DFT results

| formula | space group | system | functional | remark | substitution energy [eV] |
|---|---|---|---|---|---|
| Zr3Pt4 | R-3 | Al_Pt (site 1 of 3), 1/16 substitution | HSE06 | doubtful: it includes the strain energy of another functional's geometry | 1.47 |
| HfZrTi2Se8 | - | As_Se (next to 2 Ti and 1 Zr) in a sheet, 1/32 substitution | PBEsol | - | 1.71 |
| Ti3Cu4Al | Pmm2 | Fe substituting for Cu (site 3 of 3), 1 in 16 | r²SCAN+rVV10 | doubtful: it includes the strain energy of another functional's geometry | 0.54 |
| Y2ZnGeN4 | Pm | As_N (next to 2 Ge), 1/16 substitution | HSE06 | doubtful: it includes the strain energy of another functional's geometry | -1.68 |
| HfMoPt4Si6 | Pm | Al_Si (next to 2 Hf, 2 Mo and 2 Pt), 1/12 substitution | PET-OMat-S (machine-learned potential) | - | 0.39 |
| InGaZnO4 | R3m | Fe substituting for Ga, 1 in 7 | PBEsol | - | 1.99 |
| MnRh2S4 | I41/amd | Al substituting for Rh, 1 in 8 | r²SCAN+rVV10 | - | -1.89 |
| CaRu2As2 | I4/mmm | Sb_As, 1/10 substitution | r2SCAN | - | 0.83 |
| rhombohedral perovskite BiAlO3 | - | Ag_Al, 1/8 substitution | HSE06 | - | 10.17 |
| Cd3ZnS4 | P-4m2 | Ga substituting for Cd (site 2 of 2), 1 in 12 | LDA | doubtful: it includes the strain energy of another functional's geometry | 0.65 |
| ScNbAs | P4/nmm | Hf_Sc, 1/8 substitution | optB88-vdW | doubtful: it includes the strain energy of another functional's geometry | 0.49 |
| SrZrGeO5 | C2/c | Bi substituting for Zr, 1 in 4 | LDA | doubtful: it includes the strain energy of another functional's geometry | 8.22 |
| β-LiPb | Pm-3m | Ag_Pb, 1/16 substitution | HSE06 | doubtful | 0.24 |
| Sc4ZnC2Bi | P-6m2 | Hf_Sc (site 2 of 2), 1/16 substitution | PET-MAD-S 1.6 (machine-learned potential) | - | -0.44 |
| Ti6O7 | C2/m | N substituting for O (site 3 of 4), 1 in 14 | SCAN+rVV10 | doubtful: it includes the strain energy of another functional's geometry | 2.84 |
| PbCd3Se3Te | Pmm2 | Sb_Te, 1/4 substitution | HSE06 | - | 2.03 |
| BaCu2GeSe4 | P3121 | Pb substituting for Cu, 1 in 6 | HSE06 | doubtful: it includes the strain energy of another functional's geometry | 1.43 |
| tetragonal manganese mononitride | - | Sb_Mn, 1/16 substitution | PET-OMat-S (machine-learned potential) | doubtful | 4.07 |
| Hf2ZrS2Se4 | P3m1 | Sc_Zr, 1/4 substitution | r²SCAN+rVV10 | - | 0.40 |
| dipotassium tritelluride (K2Te3) | Pnma | Ra_K, 1/16 substitution | r²SCAN+D3(BJ) | - | -1.22 |
| Ge2Si | C2221 | Bi_Ge (site 2 of 3), 1/32 substitution | r²SCAN+SOC | doubtful: it includes the strain energy of another functional's geometry | 1.54 |
| Ba2ThAg2Se5 | C2/m | Sr substituting for Ba, 1 in 6 | r²SCAN+D3(BJ) | - | 0.37 |
| Mg3Zn3S4Te2 | P3m1 | Se substituting for S (site 2 of 4), 1 in 12 | r2SCAN | doubtful | 0.09 |
| FePt2Ni | P4/mmm | Cd_Fe, 1/8 substitution | MACE-MPA-0 (machine-learned potential) | - | 0.35 |
| geikielite (magnesium metatitanate) | - | Be_Mg, 1/8 substitution | HSE06 | - | 1.24 |
| Ba2Ag4Ga3Al | C222 | Cu_Ag (site 1 of 3), 1/12 substitution | HSE06 | doubtful: the cells may differ in a second way, such as a distortion that only some of them made, so their differences needn't come from the stated change | 0.04 |
| Ga5Al3Se4S4 | P3m1 | Te_S (site 1 of 4), 1/12 substitution | PET-OMat-S+D3(BJ) (machine-learned potential) | - | 1.28 |
| Y2Sc3In3N8 | C2/m | Lu_Y, 1/4 substitution | r²SCAN+rVV10 | - | -0.37 |
| SrYCuSe3 | Cmcm | Zn_Cu, 1/6 substitution | HSE06 | doubtful: it includes the strain energy of another functional's geometry | 0.99 |
| stannite-type Cu2HgSnSe4 | - | Mg_Cu, 1/8 substitution | MACE-MPA-0 (machine-learned potential) | - | -1.60 |
| Rh7Ga | Fm-3m | Cd_Ga, 1/4 substitution | PBEsol | - | 1.58 |
| Ba2PtCu | R3m | Rb_Ba (site 1 of 2), 1/14 substitution | MACE-MPA-0 (machine-learned potential) | - | 0.91 |